Calculations on wurtzite-type ZnO containing In at 4.17% of cation sites and charge-balancing cation vacancies at 2.08% of cation sites (stress-free, one quasi-random Zn45In2O48 cell, single domain) with PBEsol (remark: the same calculation in r2SCAN+rVV10 missed its lab check; the gap is narrow, which makes responses unsure) yield a piezoelectric coefficient d33 of 20.4 pm/V, a piezoelectric coefficient d31 of -8.3 pm/V, a piezoelectric coefficient d15 of -14.0 pm/V and a d33,f of a substrate-clamped film along the c axis of 10.87 pm/V.
Calculations on wurtzite Ga0.75Sc0.25N doped with 2.08% La on the cation sites (stress-free, one quasi-random Ga35Sc12LaN48 cell, single domain) with r2SCAN+rVV10 (remark: this method missed its lab check) yield a piezoelectric coefficient d33 of 9.5 pm/V, a piezoelectric coefficient d31 of -3.9 pm/V, a piezoelectric coefficient d15 of -4.2 pm/V and a d33,f of a substrate-clamped film along the c axis of 6.03 pm/V.
Calculations on samarium-doped HfO2 in the polar Pca2_1 phase, Sm on 18.8% of cation sites with compensating V_O on 4.69% of O sites (stress-free, one quasi-random Hf26Sm6O61 cell, single domain, axis 1 the long one and 3 along the polarization as counted from fluorite) with r2SCAN+rVV10 (remark: not checked against measurements; the polar phase is strongly distorted) yield a piezoelectric coefficient d33 of -1.7 pm/V, a piezoelectric coefficient d31 of -0.6 pm/V, a piezoelectric coefficient d32 of -0.8 pm/V, a piezoelectric coefficient d15 of 2.5 pm/V, a piezoelectric coefficient d24 of 7.1 pm/V and a d33,f of a substrate-clamped film along the c axis of -1.91 pm/V.
Calculations on wurtzite AlN:Mg (18.8% of cation sites) with compensating N vacancies (6.25% of N sites) (stress-free, one quasi-random Al39Mg9N45 cell, single domain) with PBEsol (remark: the same calculation in r2SCAN+rVV10 missed its lab check) yield a piezoelectric coefficient d33 of 13.0 pm/V, a piezoelectric coefficient d31 of -4.6 pm/V, a piezoelectric coefficient d15 of -3.9 pm/V and a d33,f of a substrate-clamped film along the c axis of 8.94 pm/V.
Calculations on wurtzite AlN with Mg on 16.7% of the cation sites and Ge on 16.7% of the cation sites (stress-free, one quasi-random Al32Mg8Ge8N48 cell, single domain) with PBEsol (remark: the same calculation in r2SCAN+rVV10 missed its lab check) yield a piezoelectric coefficient d33 of 5.9 pm/V, a piezoelectric coefficient d31 of -2.6 pm/V, a piezoelectric coefficient d15 of -3.6 pm/V and a d33,f of a substrate-clamped film along the c axis of 4.36 pm/V.
Calculations on wurtzite Al0.83Sc0.17N doped with 2.08% Y on the cation sites (stress-free, one quasi-random Al39Sc8YN48 cell, single domain) with PBEsol (remark: the same calculation in r2SCAN+rVV10 missed its lab check) yield a piezoelectric coefficient d33 of 12.9 pm/V, a piezoelectric coefficient d31 of -5.0 pm/V, a piezoelectric coefficient d15 of -3.4 pm/V and a d33,f of a substrate-clamped film along the c axis of 8.01 pm/V.
Calculations on AlN (wurtzite), Mg content 25% and Zr content 25% of cation sites (stress-free, one quasi-random Al24Mg12Zr12N48 cell, single domain) with LDA (remark: the same calculation in r2SCAN+rVV10 missed its lab check) yield a piezoelectric coefficient d33 of 68.2 pm/V, a piezoelectric coefficient d31 of -24.3 pm/V, a piezoelectric coefficient d15 of -2.9 pm/V and a d33,f of a substrate-clamped film along the c axis of 24.36 pm/V.
Calculations on polar orthorhombic (Pca21) Hf0.5Zr0.5O2 with La on 3.12% of the cation sites, Sc on 3.12% of the cation sites and compensating vacancies on 1.56% of the O sites (stress-free, one quasi-random Hf15Zr15LaScO63 cell, single domain, axis 1 the long one and 3 along the polarization as counted from fluorite) with LDA (remark: not checked against measurements) yield a piezoelectric coefficient d33 of -3.2 pm/V, a piezoelectric coefficient d31 of -0.4 pm/V, a piezoelectric coefficient d32 of -3.1 pm/V, a piezoelectric coefficient d15 of -1.6 pm/V, a piezoelectric coefficient d24 of 7.8 pm/V and a d33,f of a substrate-clamped film along the c axis of -4.39 pm/V.